Calculated properties

crystal & case & functional & Mo 3d5/2 core-level binding energy (CLBE, Fermi-level reference, aligned to one measured peak) [eV] & Mo 3d5/2 core-level shift with respect to the substrate line [eV] \\
\hline
adsorbate-free Mo (110) facet & surface Mo atom (bonded to H and 10 Mo, and to C of the adsorbate; level with the adsorbate-free surface's top heavy atom) beside intact adsorbed MeCHO, coverage 0.89 per nm² & RPBE ΔSCF on r2SCAN+rVV10 geometries & 227.72 & -0.18 \\